DFT results

* 4H-SiC, C–P complex (C_Si–P_Si), 4H polytype, charge 0, spin 1/2, on the quasi-cubic site of Si and the quasi-cubic site of Si, about C1 symmetry, nucleus: C with 3 C at 1.56 to 1.57 Å, part of the defect and with the most spin: HSE06 (remark: this charge is never the stable one) principal ¹³C hyperfine coupling constant of smallest magnitude 66.7 MHz, middle principal component of the carbon-13 HFC tensor (ordered by magnitude) 66.8 MHz, ¹³C hyperfine principal value Azz (largest in magnitude) 247 MHz, core-polarization contribution to the ¹³C isotropic hyperfine coupling constant -72.3 MHz
* cubic diamond (C), Mg–O complex (Mg_C–O_C), charge 0, spin 1, about Cs symmetry, nucleus: C with 4 C at 1.53 to 1.55 Å, 6.61 Å from the atom with the most spin: HSE06 (remark: the ground state is unsure) principal ¹³C hyperfine coupling constant of smallest magnitude 9.82 MHz, middle principal component of the carbon-13 HFC tensor (ordered by magnitude) 9.97 MHz, ¹³C hyperfine principal value Azz (largest in magnitude) 16.5 MHz, core-polarization contribution to the ¹³C isotropic hyperfine coupling constant -2.17 MHz